Calculated properties

At the r²SCAN level, orthorhombic ordered Ba1.5Sr1.5Au2 (Amm2) shows an interband contribution to ε2 at 3 eV of 1.8 and an interband contribution to ε2 at 5 eV of 4.9.
According to r²SCAN, cubic Zr6PdGa (Pm-3) has a heat of formation of -0.32 eV per atom.